First-principles data

At the r2SCAN+rVV10 level, the etch step (*O)3ZrF + HF(g) → (*O)2ZrF2···*OH (HF adding across the Zr-O back bond; Zr in place of the reacting Si atom) on α-cristobalite SiO2(101) surface with 4.9 single silanols/nm² (supercell cross-section 1.63 nm²) (remark: charges from the smooth valence density) shows a transition-state Bader charge summed over all atoms of the incoming gas of -0.05 e and a net Bader charge on the atoms originating from the gas, with the products adsorbed of 0.02 e.
At the HSE06 (relaxed in HSE06) + transition-state theory with r2SCAN prefactors level, H_i in amorphous InGaZnO4 generated with a cooling rate of 3 K/ps (number of atoms: 168, sample index: 2) (remark: a learned potential made the glass; the activation energy is too high, to judge by measurements) shows a log₁₀(D / cm² s⁻¹) in charge state +1 at 100 °C of -18.6, a log₁₀(D / cm² s⁻¹) in charge state +1 at 200 °C of -14.8, a log₁₀(D / cm² s⁻¹) in charge state +1 at 300 °C of -12.4 and a log₁₀(D / cm² s⁻¹) in charge state +1 at 400 °C of -10.6.